DFT results

table salt in Fm-3m, shear plane (110), shear direction [1-10], remaining stresses zero by r2SCAN meta-GGA (remark: this method missed its lab check; in r2SCAN an instability sets in before the peak) => ideal shear strength (first maximum of the true stress) 3.06 GPa, ratio of ideal shear strength to shear modulus 0.128